Computed values

We ran r²SCAN on Rh2O3 in Pbcn (at 300 K) and found that its 50% thermal conductivity accumulation frequency is 107 cm^-1 and its 90% thermal conductivity accumulation frequency is 204 cm^-1.

When NdMn2O5 in No. 55 (at 600 kelvin) is calculated with r2SCAN+U, the 50% thermal conductivity accumulation frequency is 66 cm^-1 and the 90% thermal conductivity accumulation frequency is 194 cm^-1.